Simulation summary

formula  case  method  remark  result
As-vacancy defect close to the Al₂O₃-on-InAs(001) interface (InAs termination: In)  2.0 Å deep in InAs, measured from interface 1 (upper cation-terminated (001) face of InAs against Al₂O₃), 4 In neighbours  HSE  one site in one model; a nearby site is lower; a lower state of another sort isn't counted; includes a wider rearrangement of the stack; the defect moves or rebonds away from this site; not converged with the cell's size; this method missed its lab check  thermodynamic charge-state transition energy (+3/+1) from the valence band top of InAs 0.21 eV; (+3/+1) charge transition level below the CBM of InAs 0.04 eV; (+3/+1) charge transition level above the a-Al₂O₃ VBM 2.55 eV; trap depth below the conduction band of amorphous Al₂O₃, +3/+1 transition 2.89 eV
H_i in the interface region of HfO₂ on In-terminated InAs(001)  1.8 Å into the InAs from interface 1, the upper cation-terminated (001) face of InAs against HfO2, bonded to 1 O at charge +1, bonded to 1 In at charge -1  HISS  one site in one model; a metastable level in HSE06; the same calculation in HSE06 missed its lab check  thermodynamic charge-state transition energy (0/-1) from the valence band top of InAs 0.43 eV